{"compound": "yttrium silver fluoride (YAgF4)", "space_group": "R-3m", "system": "(11-20) surface, 6.0 Å thick film", "method": "LDA", "ionization energy [eV]": 6.94}
{"compound": "MgSiO3", "system": "slab cut parallel to the (001) plane, slab thickness of about 7 Å", "method": "HSE06@PBE", "ionization energy [eV]": 8.03}